| crystal | symmetry | system | functional | ΔH_f [eV atom⁻¹] |
|---|---|---|---|---|
| intermetallic SmHg2Ga2 | I4/mmm | - | PBEsol | -0.42 |
| Ge2P2Zn | P1 | - | r2SCAN | -0.20 |
| intermetallic Gd3ZnAl | P42nm | - | PBE | -0.29 |
| Pb3HgBr6 (lead mercury bromide) | C2/m | - | r2SCAN+rVV10 | -0.91 |
| Ac2Ba2RaSSb2Se2 | R3m | - | r2SCAN+rVV10 | -1.96 |
| Cl5F2InSc2 | P2/m | - | r2SCAN+rVV10 | -2.66 |
| Ru3Be5Si | Amm2 | no spin | r2SCAN | -0.13 |
| Ca2Cu3O5 | Cmmm | - | r2SCAN | -1.74 |